DFT results

formula; system; method; remark; result
an O vacancy with added N near the interface of amorphous SiO2 on amorphous InGaZnO4 (model 2); 1.3 Å into the amorphous InGaZnO4 from interface 2; r²SCAN; "one site in one model; the glass itself may hold the carrier; includes a wider rearrangement of the stack; the same calculation in HSE06 missed its lab check"; "E_t − E_v (+3/+2), a-InGaZnO4 0.71 eV; E_t − E_v (+2/-1), a-InGaZnO4 1.14 eV"
N_O point defect close to the interface of amorphous Al2O3 on amorphous InGaZnO4; d_int = 2.7 Å (in a-InGaZnO4, from interface #2); HISS; "one site in one model; the glass itself may hold the carrier; includes a wider rearrangement of the stack; the same calculation in HSE06 missed its lab check"; E_t − E_v (+2/-1), a-InGaZnO4 2.64 eV
V_O defect in the interface region of a-HfO2 on a-InGaZnO4; 0.7 Å from interface 1 in a-InGaZnO4, coordinated by 1 Hf, 1 In and 1 Zn; HISS; "one site in one model; a metastable level in HSE06; the glass itself may hold the carrier; a nearby site is lower; a lower state of another sort isn't counted; a lower structure may be missing; the same calculation in HSE06 missed its lab check"; E_t − E_v (+2/+1), a-InGaZnO4 3.44 eV